Ca2VO4 [Cmce] / r²SCAN+U (remark: the magnetic order is undecided) / largest local moment: 0.76 Bohr magnetons / magnetization: 0.00 T / energy change from FM to the most stable non-FM ordering: -1 meV per magnetic atom